Compound  System  Method  Remark  Reactive adsorption energy E_ads vs. gas-phase adsorbate (more negative = stronger binding) [eV]
H2S on clean Nb(110)  coverage 0.81 per nm², reacted: split into S (on Nb) and 2 × H (on Nb), 2 S-H bonds opened  vdW-DF2  the same calculation in r2SCAN+rVV10 missed its lab check; other products may be lower  -4.65